Calculated properties

Task: estimate the r2SCAN+rVV10 result for a Cl atom (bonded to Ge of the surface) of reacted SiHCl3 (split into Cl2HSi (on Ge) and Cl (on Ge)) on bare Ge(100) in the p(2×2) buckled-dimer reconstruction (adsorption density 0.78 nm⁻²) (remark: other products may be lower).
Answer: length of the Cl-Ge bond to the substrate 2.20 Å and perpendicular height above the outermost heavy atom of the adsorbate-free substrate 1.6 Å

Q: What does r2SCAN+rVV10 give for a Cl atom (bonded to Ge; one of 4 alike) of gaseous germanium tetrachloride (GeCl4) (gas phase, single molecule)?
A: The bond distance R(Cl–Ge) is 2.11 Å.

Task: estimate the r2SCAN+rVV10 result for a surface Cl atom (bonded to Ge; 0.1 Å below the surface's top heavy atom; one of 4 alike) of (100)-oriented Si0.5Ge0.5 in the 2×1 dimer reconstruction with one chemisorbed Cl at every dimer atom (remark: one random arrangement of the alloy).
Answer: bond distance R(Cl–Ge) 2.16 Å

Task: estimate the r2SCAN+rVV10 result for a Cl atom (in Cl3Ge; bonded to Ge, and to Ir of the surface; one of 2 alike) of reacted GeCl4 (split into Cl3Ge (on Ir) and Cl (on Ir)) on clean (111) surface of iridium (adsorption density 0.98 nm⁻²) (remark: other products may be lower).
Answer: bond distance R(Cl–Ge) 2.29 Å, length of the Cl-Ir bond to the substrate 2.53 Å and perpendicular height above the outermost heavy atom of the adsorbate-free substrate 2.6 Å